Computed values

At the r2SCAN-D4//ωB97X-D3(BJ) level, the gas-phase dissociative ionization e⁻ + HfCl4(PMe3) → HfCl3(PMe3) + Cl⁺ + 2 e⁻ (remark: not checked against measurements) shows a thermochemical threshold at 0 K of 18.08 eV.

At the B2GP-PLYP-D3(BJ)//ωB97X-D3(BJ) level, the gas-phase dissociative ionization e⁻ + SnCl4(NHMe2) → SnCl3(NHMe2) + Cl⁺ + 2 e⁻ (remark: not checked against measurements) shows a thermochemical threshold at 0 K of 16.20 eV.

At the r2SCAN-D4//ωB97X-D3(BJ) level, the gas-phase ion-pair formation e⁻ + ZrF(NMe2) → ZrF⁺ + NMe2⁻ + e⁻ (remark: not checked against measurements; a ground state's spin is unsure) shows a thermochemical threshold at 0 K of 10.09 eV.

According to ωB97M-V//ωB97X-D3(BJ), the gas-phase ion-pair formation e⁻ + ZnH(OSiMe3) → ZnH⁺ + OSiMe3⁻ + e⁻ (remark: not checked against measurements) has a thermochemical threshold at 0 K of 9.50 eV.

According to B2GP-PLYP-D3(BJ)//ωB97X-D3(BJ), dissociative electron attachment to gas-phase AsOBr₂ yielding AsOBr⁻ + Br (remark: not checked against measurements) has a thermochemical threshold at 0 K of -1.13 eV.

At the B2GP-PLYP-D3(BJ)//ωB97X-D3(BJ) level, the gas-phase ion-pair formation e⁻ + Me2NNH2 → NMe2⁺ + NH2⁻ + e⁻ (parent molecule: 1,1-dimethylhydrazine) (remark: not checked against measurements; a ground state's spin is unsure; the ion is taken intact, though it has a lower isomer) shows a thermochemical threshold at 0 K of 10.65 eV.

At the PBE0-D3(BJ)//ωB97X-D3(BJ) level, the GaI⁺ + F + 2e⁻ channel in electron ionization of gaseous GaFI (remark: not checked against measurements) shows a thermochemical threshold at 0 K of 12.26 eV.

At the PBE0-D3(BJ)//ωB97X-D3(BJ) level, the gas-phase dissociative ionization e⁻ + SiEtF → SiEt⁺ + F + 2 e⁻ (remark: not checked against measurements) shows a thermochemical threshold at 0 K of 12.90 eV.

According to CCSD(T)//ωB97X-D3(BJ), the gas-phase dissociative ionization e⁻ + TaF4Cl → TaF3Cl + F⁺ + 2 e⁻ (remark: not checked against measurements) has a thermochemical threshold at 0 K of 23.23 eV.

According to PBE0-D3(BJ)//ωB97X-D3(BJ), the gas-phase ion-pair formation e⁻ + Mo(cod)(CO)3 → Mo(cod)(CO)2⁻ + CO⁺ + e⁻ (cod: 1,5-cyclooctadiene) (remark: not checked against measurements) has a thermochemical threshold at 0 K of 14.91 eV.

At the PBE0-D3(BJ)//ωB97X-D3(BJ) level, dissociative electron attachment to gas-phase TiCl₄(OH₂) yielding TiCl₃(OH₂)⁻ + Cl (remark: not checked against measurements) shows a thermochemical threshold at 0 K of 1.51 eV.

At the r2SCAN-D4//ωB97X-D3(BJ) level, the dissociative (e,2e) reaction of gas-phase GeBr yielding Ge⁺ and atomic Br (remark: not checked against measurements) shows a thermochemical threshold at 0 K of 11.61 eV.